DFT results

Calculations on AlAsIn4P4 (I-4m2, no. 119) with DFT-r2SCAN yield a m_e* of 0.10 m_e. With MGGAC, we obtain for a neutral Se interstitial in Y6CSe5 (C2/m) (36-atom cell) an electronic DOS in a window of about ±0.4 eV centered on the Fermi energy of 0.328 states/eV per atom. With rev-vdW-DF2, we obtain for Pd-site Cd (CdPd) in GeLaPd2 (Pnma, no. 62) (1 in every 16 substituted) (remark: doubtful: it includes the strain energy of another functional's geometry) a substitution energy of 1.33 eV. With DFT-r2SCAN, we obtain for Fe6Ga2N (P4/mmm, no. 123) a lattice constant a of 3.760 Å and a lattice parameter c of 7.433 Å.